Computed values

- Si hopping along Si⁰-Ge(for Si³⁺)-CH2(for O) at a Si(110)/SiO2 interface, model G (entry 7: Si-Si 2.42 Å, Si-O-Si 128°) at +4.0% strain: HSE06 (VASP, on a learned potential's structure, mesh: 2, spin orbit: False) final-state energy relative to the initial state of the hop -0.160 eV
- S for Ge in the film (site 2, with 2 Ni and 3 Ge as neighbours) at a contact of amorphous Ni0.50Ge0.50 on Ge, sample 3: r²SCAN (VASP, relaxed, k points: 4) E_seg (bulk → site) -1.89 eV, change in electron barrier height (ΔΦ_B,n) -0.101 eV, change in volume relative to the undoped structure -6.34 Å^3
- O-substituted (10-13) grain boundary of Ru (large-volume site): r²SCAN segregation energy per point defect -0.34 eV, grain boundary energy (GBE) 0.55 J/m², grain boundary expansion 0.783 Å
- interfacial Si hop in Si(110)/SiO2 (model B, path O-Si⁴⁺-O around site 9, θ(Si-O-Si) = 130°, 122°): HSE06 E_f (relative to the atom in c-Si) 3.93 eV, final-state energy relative to the initial state of the hop -1.61 eV, hopping barrier 0.65 eV
- C migration along O-Si⁴⁺-O at the Si(001)/SiO2 interface under +4.0% strain (model A, around site 30, Si-O-Si angles 161° and 154°): HSE06 E_f (relative to the atom in c-Si) 3.92 eV
- C-on-Si defect in atomic layer 4 (site 2, next to 4 Si atoms) of the Si/amorphous Ti0.50Si0.50 junction, sample 26: r²SCAN (our DFT code, unrelaxed, k points: 4) E_seg (bulk → site) -0.04 eV, change in electron barrier height (ΔΦ_B,n) 0.019 eV
- S for Si in the film (site 1, with 4 Ti and 1 Si as neighbours) at a contact of amorphous Ti0.50Si0.50 on Si, sample 1: r²SCAN change in volume relative to the undoped structure -1.75 Å^3, energy left over after taking out the dopant atom 0.00036 eV, magnitude of the volume change remaining once the dopant is removed 0.055 Å^3
- oxygen on Zn_ML/Rh(111): the mean of r²SCAN and BEEF-vdW adsorption energy of oxygen at a coverage of 1/4 ML -1.84 eV, perpendicular O vibrational frequency at 1/4 ML 418 1/cm, surface–subsurface layer swap energy with adsorbed O 0.13 eV per atom